DFT results

We ran ωB97X-D3(BJ) on the gas-phase reaction Hf(CH3O)3Cp + Si(OH)(CH3)(OSiH3)2 → Hf(OSi(CH3)(OSiH3)2)(CH3O)2Cp + CH3OH (second reactant: a molecular model of a silanol beside a methyl; surface modeled: a low-k organosilicate) and found that its r(Hf–O) for the bond formed in the first product is 1.98 Å, its Mayer bond index for the Hf-O bond formed in the first product is 0.88, its Hirshfeld partial charge on the Hf atom of the first product is 0.74 e, its length of the new hydrogen–oxygen bond in the second reaction product is 0.96 Å and its Mayer bond order of the new H-O bond in the second product is 0.98.
We ran r²SCAN+rVV10 on the etch step *GaCl2 + *N + HF(g) + HF(g) → *GaCl2-F + *N-H + HF(g) (HF splitting its H-F bond over GaCl2 and N, with a second HF as the proton's relay) on GaN(0001), with three Cl for every four top Ga atoms (1.05 nm² cell) (remark: other bonds change too; the polar slab has an unscreened field; the product isn't quite the equation's) and found that its ΔZPE of reaction (separated reactants → separated products) is 0.13 eV.
When the reaction Ru(acac)3(g) → Ru(s) + 15/4 C2H4(g) + 6 CO(g) + 3/2 CH4(g) (acac: acetylacetonate) is calculated with r²SCAN+rVV10//rev-vdW-DF2 (remark: this method missed its lab check, putting depositions too far uphill), the reaction energy (electronic) is 9.32 eV, the reaction free energy at 200 °C with each gas at 1 bar is 0.76 eV, the reaction free energy at 300 °C with each gas at 1 bar is -0.85 eV and the reaction free energy at 400 °C with each gas at 1 bar is -2.43 eV.
We ran HSE06 on an arsenic vacancy (V_As) in cubic GaAs (charge +2, spin 1/2, about C3v symmetry, nucleus: Ga with 4 As at 2.45 to 2.49 Å, 3.84 Å from the atom with the most spin, mean of 6 alike) (remark: this charge is never the stable one; the isotropic part lacks core polarization) and found that its ⁶⁹Ga principal hyperfine coupling constant (smallest in magnitude) is 30.1 MHz, its intermediate-magnitude principal value of the ⁶⁹Ga hyperfine tensor is 30.8 MHz and its principal value of A(⁶⁹Ga) with the greatest magnitude is 35.0 MHz.
When Si_Ni antisite paired with an Ni interstitial in Ni3Si [Pm-3m] (lowest-energy structure identified) is calculated with PBEsol + dilute-defect thermodynamics (remark: not checked against measurements; uses lower magnetic states in which it wasn't relaxed), the Arrhenius formation energy at 300 °C at exact stoichiometry is 4.24 eV, the effective defect formation energy E_f,eff from the local Arrhenius slope of concentration at 300 °C, off-stoichiometric with 0.2 at.% excess Ni is 5.13 eV and the effective defect formation energy E_f,eff from the local Arrhenius slope of concentration at 300 °C, off-stoichiometric with 0.2 at.% excess Si is 3.36 eV.
When the gas-phase ion-pair formation e⁻ + Ru(CO)3(NH3) → Ru(CO)3⁻ + NH3⁺ + e⁻ is calculated with r²SCAN-D4//ωB97X-D3(BJ) (remark: not checked against measurements), the minimum energy thermochemically required for the reaction at 0 K is 9.43 eV.
When complex of one oxygen vacancy and 2 fluorine atoms near the a-HfO2/a-InGa3Zn2O8 interface (2.5 Å deep in a-InGa3Zn2O8, measured from interface 1) is calculated with HSE06 (remark: one site in one model; includes a wider rearrangement of the stack; a lower structure may be missing; not checked against measurements), the Eb (positive = bound) vs. 2 isolated interstitial F atoms 5.4 Å into a-InGa3Zn2O8, EF at the VBM of a-InGa3Zn2O8 is -4.70 eV and the interstitial-F binding energy (positive if bound) relative to 2 separate F_i 5.4 Å into amorphous InGa3Zn2O8, Fermi energy at the a-InGa3Zn2O8 gap center is 1.02 eV.
We ran r2SCAN on an O vacancy in the near-interface region of a SiO2/Si3N4 heterostructure (interface 1, depth 0.4 Å into a-SiO2, first shell of 2 Si, Fermi energy at the a-Si3N4 VBM, molecular O2 as reference) (remark: one site in one model; not converged with the cell's size; not checked against measurements) and found that its E^f (q = +2) is 6.84 eV.
When a single gas-phase pair of neutral As atoms (ΔE = E_pair − ΣE_atom, lowest electronic state identified) is calculated with scalar-relativistic LDA (remark: not checked against measurements), the interaction energy ΔE_int at 2 Å is -5.192 eV.
We ran HSE06 on rock-salt YSe [Fm-3m] (r2SCAN-optimized geometry) (remark: the lattice has imaginary phonons at 295 K in one or more functionals) and found that its ballistic-limit conductance per cross-sectional area, current crossing the (001) plane is 0.637 ×10¹⁵ S/m², its ballistic-limit conductance per cross-sectional area, current crossing the (110) plane is 0.706 ×10¹⁵ S/m² and its ballistic-limit conductance per cross-sectional area, current crossing the (111) plane is 0.729 ×10¹⁵ S/m².
We ran scalar-relativistic CCSD(T) on the N + Br system (two neutral atoms in free space) (lowest-energy state found, separate α and β spatial orbitals) (remark: unlike r2SCAN's) and found that its net number of unpaired electrons at 0.6 Å is 0.00.
We ran scalar-relativistic MP2 on an isolated pair of neutral Zn and Y atoms (lowest electronic state found, relative to the separate atoms) (remark: not checked against measurements) and found that its interaction energy ΔE_int at 1.5 Å is 17.37 eV, its interaction energy ΔE_int at 1.6 Å is 12.24 eV, its interaction energy ΔE_int at 2 Å is 3.180 eV, its interaction energy ΔE_int at 2.2 Å is 1.613 eV, its interaction energy ΔE_int at 2.6 Å is 0.274 eV and its interaction energy ΔE_int at 2.8 Å is -0.016 eV.
We ran r2SCAN on a free-standing 0.21 nm thick (100) film of TiN [Fm-3m] (1 atomic layer, 300 K, current along [011]) (remark: not checked against measurements; magnetic here, unlike the bulk, perhaps spuriously; another spin state competes) and found that its width-normalized ballistic conductance is 1.25 G₀/nm, its specific ballistic conductance Gb/A is 0.457 ×10¹⁵ S/m², its ballistic conductance per unit area relative to bulk is 0.363, its conductivity normalised by its bulk value at the same constant τ is 0.238 and its percentage of ballistic conductance carried by majority-spin electrons is 77 %.
When an In atom (neighbours O at 2.10, 2.12, 2.14 and 2.23 Å; H at 1.81 Å; nearest metal Ga at 3.16 Å; 1.81 Å from the defect) at interstitial H (charge -1; as H on metal; nearest metals In at 1.8 Å, In at 2.1 Å, Zn at 2.9 Å, In at 3.4 Å and In at 3.5 Å) in a-InGaZnO4 (low density, 5.53 g/cc) is calculated with HSE06 on r²SCAN geometries (remark: such values missed their lab check, which had only other elements; a learned potential made the glass; usually not the lowest form at this charge), the indium-115 quadrupolar coupling C_Q is -113 MHz and the η (EFG) is 0.46.
We ran HSE06 on r²SCAN geometries on an O atom (bonded to 2 In and 1 Ga; 2.92 Å from the defect) at interstitial H (charge +1; as a hydroxyl; nearest metals In at 2.4 Å, In at 2.5 Å, Ga at 2.6 Å, In at 2.8 Å and In at 3.0 Å) in amorphous In-Ga-Zn oxide (In:Ga:Zn = 2:1:1) (remark: such values missed their lab check; a learned potential made the glass) and found that its NQCC C_Q for ¹⁷O is 4.02 MHz.
When an O vacancy (charge +1; the missing O was bonded to 3 Ga; nearest metals Ga at 1.5 Å, Ga at 2.0 Å, Ga at 2.9 Å, Zn at 3.4 Å and Ga at 3.5 Å) in a-Ga-Zn-O (cation ratio Ga:Zn = 2:1) is calculated with HSE06 on r²SCAN geometries (remark: not checked against measurements; a learned potential made the glass; this form is never the stable one in HSE06), the standard deviation σ of the entire In, Ga and H hyperfine pattern in ESR is 59.1 mT, the square root of the second central moment of the full EPR spectrum due to In, Ga and H hyperfine interactions without the nucleus contributing most is 38.5 mT and the spin-density participation ratio normalised to a cell of about 170 atoms is 0.042.
We ran PBE0-D3(BJ)//ωB97X-D3(BJ) on the dissociation of gaseous ZnH(SH) into ZnH and SH (remark: not checked against measurements) and found that its bond cleavage energy at 0 K is 3.60 eV.
When gaseous HfCp⁻ (triplet, anion of: (cyclopentadienyl)hafnium) is calculated with ωB97X-D3(BJ) (remark: more diffuse functions might bind the anion more), the Hirshfeld charge of the hafnium atom is -0.40 e, the Hirshfeld (stockholder) charge of coordinated cyclopentadienyl is -0.60 e, the Hirshfeld Nα − Nβ for the Hf atom is 1.44 and the Hirshfeld ρ_spin(Cp) is 0.56.
When InP (F-43m) with Cd replacing 3.12% of the In atoms (6.1×10²⁰ cm⁻³) (ordered neutral dopants, r2SCAN+rVV10 lattice parameters of the pristine host, spin-orbit coupling neglected) is calculated with r2SCAN (remark: the same calculation in HSE06 missed its lab check), the calculated ΔEg (undoped host, same hole density, jellium background) is 0.012 eV, the optical gap widening in a charged cell of the undoped host with as many holes and a uniform negative background is 0.336 eV, the Drude effective mass of the pure host with as many valence-band holes on a homogeneous negative background is 0.515 m_e and the bare plasma frequency ωp of the pristine host at equal hole density in a uniform neutralising background is 1.28 eV.
We ran PBE0-D3(BJ)//ωB97X-D3(BJ) on the gas-phase dissociative ionization e⁻ + IrI(CO)2 → Ir(CO)2⁺ + I + 2 e⁻ (remark: not checked against measurements; a ground state's spin is unsure) and found that its minimum energy thermochemically required for the reaction at 0 K is 11.36 eV.
We ran PBEsol on Si-doped anatase TiO2 (1 Si replacing Ti per 8 f.u.) ((101) film at +2% biaxial strain, space group Cm, the ideal anatase cell's axes, single domain at 0 K and fixed strain) (remark: the same calculation in r2SCAN+rVV10 missed its lab check) and found that its relative permittivity normal to the film between −1 and +1 MV/cm is 37.0, its induced out-of-plane polarisation at a field of 1 MV/cm, in the stiffer sense is 3.18 μC cm⁻² and its energy-storage density W at 1 MV/cm normal to the film in the stiffer sense is 1.58 J/cm³.
We ran DD-RSH-CAM on Si on Ti's site in cubic SrTiO3 [Pm-3m] and found that its minimum Si–O interatomic distance in charge state +2 is 1.67 Å, its off-centre displacement of the Si atom at charge +2 is 0.30 Å, its minimum Si–O interatomic distance in charge state 0 is 1.84 Å and its off-centre displacement of the Si atom at charge 0 is 0.00 Å.
When a pair of C atoms occupying interstitial sites in Mo [Im-3m] (108-site cell, pair separation 1.48 Å, no common host neighbours, 4 Mo neighbours per C) is calculated with PBEsol on rescaled r²SCAN geometries (remark: not checked against measurements; the interaction reaches far, so further shells and periodic images may matter), the E_bind (> 0 attractive, < 0 repulsive) is -1.753 eV.
When the reaction Hf(NMe2)4 → Hf(NMe2)3* + NMe2* (Hf(NMe2)4 = tetrakis(dimethylamido)hafnium) at a full inhibitor layer of isopropanol (bound by iPrOH → C3H7O* + ½ H2; 4.0 per nm²), less one molecule per cell, on bare W(110) (1.48 nm² cell, gas at 10 Pa) is calculated with transition-state theory on optB88-vdW//r²SCAN+rVV10 (remark: not checked against measurements; a product has no bond to the surface, and might desorb; includes a rearrangement of the surface; the inhibitors move aside, over an unknown barrier; with estimated vibrations), the log10(r_net / s⁻¹) per site at 150 °C, competing reactions neglected is -18.2, the log10(r_net / s⁻¹) per site at 250 °C, competing reactions neglected is -16.0 and the log10(r_net / s⁻¹) per site at 350 °C, competing reactions neglected is -14.6.
We ran rev-vdW-DF2 on Ir(C2H4)(acac) adsorbed on Ir(111) (acac: acetylacetonate) and found that its maximum C-O bond length within the adsorbate is 1.41 Å.
We ran RPBE + Boltzmann transport on hexagonal VSi2 (remark: the same calculation in r2SCAN missed its lab check) and found that its electron mean free path λ along a at 295 K, from the ρλ product and the phonon-limited resistivity is 2.62 nm, its electron mean free path λ along c at 295 K, from the ρλ product and the phonon-limited resistivity is 4.55 nm, its current-weighted average electronic mean free path in the a direction at 295 K is 3.12 nm and its current-weighted average electronic mean free path in the c direction at 295 K is 6.13 nm.
When [Ge(C2H3O2)(OH)4]⁻(aq) (trigonal bipyramidal, singlet, ligand bound by 1 carboxyl O; ligand, in any protonation state: acetate) is calculated with ωB97M-V/SMD//B3LYP-D4 with 12 explicit outer waters, the Σq_IAO(outer H2O) is -0.24 e.
We ran r2SCAN on W-on-Ga substitutional defect near the amorphous Al2O3/amorphous InGa3Zn2O8 heterointerface (6.3 Å deep in a-InGa3Zn2O8, measured from interface 1) (remark: one site in one model; the glass itself may hold the carrier; includes a wider rearrangement of the stack; the same calculation in HSE06 missed its lab check) and found that its defect level (+3/+2) above EV of a-InGa3Zn2O8 is 1.41 eV.
When gaseous S(O)H2 (name: dihydridooxosulfur) is calculated with ωB97M-V//ωB97X-D3(BJ), the S-centred 3p character of the orbital holding the additional electron in the fragmented anion is 97 % and the root-mean-square radius of the orbital occupied by the excess electron in the dissociated anion is 1.4 Å.
When K2Au3 [Immm] (r2SCAN-relaxed structure, a < b < c) is calculated with LAK + Boltzmann transport with a constant mean free path (remark: the same calculation in r2SCAN missed its lab check; a component's sign depends on the scattering that is assumed; so anisotropic that a polycrystal's value can lie far from the mean), the 295 K ordinary Hall coeff. (low field, B along a, − for electrons, + for holes) is -5.35 ×10⁻¹⁰ m³/C, the ordinary RH (B ∥ b, B → 0, 295 K) is -6.12 ×10⁻¹⁰ m³/C, the low-field ordinary RH (295 K, H ∥ c) is 0.085 ×10⁻¹⁰ m³/C and the direction-averaged ordinary low-field Hall coefficient RH at 295 K (negative for electrons) is -3.79 ×10⁻¹⁰ m³/C.
We ran rev-vdW-DF2 with HSE06 band edges on the carbon interstitial (C_i) in β-Ga2O3 (atoms exchanged with reservoirs of the pure elements) (remark: a lower state may be missing; an unsure finite-size correction; not checked against measurements) and found that its formation energy with the Fermi level at midgap is 2.62 eV and its defect charge state q (EF at midgap) is 4 e.
We ran r2SCAN on interstitial Ti in zinc-blende ZnSe [F-43m] and found that its Bader charge of the Ti atom in charge state +4 is 1.66 e, its Bader charge of the Ti atom in charge state +3 is 1.52 e, its Bader charge of the Ti atom in charge state +2 is 1.34 e and its Bader charge of the Ti atom in charge state +1 is 1.09 e.